First-principles data

r²SCAN run on AuPdSn4 [P4/mmm], indium substitutional on tin, 1 out of 16 finished: length of lattice vector a = 4.643 Å, c = 6.648 Å, average of the 10 shortest interatomic distances from the doping site = 3.107 Å, ΔV_atom/V_atom = -0.423 %
PBEsol run on RhPd4 [R-3m], (10-11) surface, 4.7 Å film finished: specific surface energy = 2.09 J/m²
HSE06 run on Bi3Br2NaO4 [Amm2], (110) surface, slab thickness = 5.9 Å finished: mean distance to the closest neighbouring atom = 2.295 Å, slab thickness d between the centres of the outermost atoms = 5.452 Å, separation of the closest pair of atoms = 2.068 Å
HSE12s+SOC run on AlIn4P2Sb3 [C2], (100) surface, slab thickness = 4.9 Å (remark: doubtful: the k-mesh, or the interpolation on it, may be too coarse) finished: electron affinity χ = 4.46 eV
PBEsol run on eta-AuSn4 [Ccce], (010) surface, slab thickness = 11.7 Å (remark: doubtful) finished: average DOS within approximately ±0.2 eV of the Fermi level = 0.508 states/eV per atom
RS-DDH run on MgCN2 (magnesium carbodiimide) [R-3m], palladium substitutional on magnesium, 1 out of 16 (remark: doubtful) finished: theoretical largest energy gap near the Fermi level = 3.583 eV
LDA run on PS3Zn [R-3], nanosheet, thickness of 2 layers finished: E_vac − E_VBM = 6.16 eV
PET-OMat-S (machine-learned potential) run on rhombohedral barium metatitanate, copper substitutional on titanium, 1 out of 9 finished: substitution energy E_sub = 9.49 eV
PBEsol+SOC run on 2H delafossite silver aluminium oxide, tungsten substitutional on aluminum, 1 out of 8 (remark: doubtful: the moment doesn't fit the electron count, so bands are partly filled on this k-mesh) finished: total magnetic moment per cell = 2.521 μB, largest single-site spin moment (m_max) = 1.589 μB, largest single-atom μ_orb (magnitude) = 0.196 μB
mBEEF run on Au3GaSr2 [Pmm2], neutral gold vacancy (next to 3 Au), 24-atom cell, μ_i = μ_i(pure element) (remark: doubtful: it includes the strain energy of another functional's geometry) finished: ΔE_f = 1.24 eV
PET-OMat-S (machine-learned potential) run on ordered Ba1.5Ca0.5Mg [P4/mmm] finished: G_Hill = 6.87 GPa, VRH-averaged elastic modulus E = 17.31 GPa, elastic stiffness c11 = 17.76 GPa, elastic stiffness c12 = 9.30 GPa, elastic stiffness c13 = 10.32 GPa, elastic stiffness c33 = 13.42 GPa
PBEsol run on Au2CNV4 [P-3m1] finished: elastic stiffness c33 = 363.8 GPa, elastic stiffness c44 = 82.94 GPa, Poisson's ratio (Voigt–Reuss–Hill average) = 0.304, isotropic aggregate V_P = 5.715 km/s, transverse sound velocity v_t of the polycrystalline aggregate = 3.034 km/s, Debye temperature from elastic constants = 440.7 K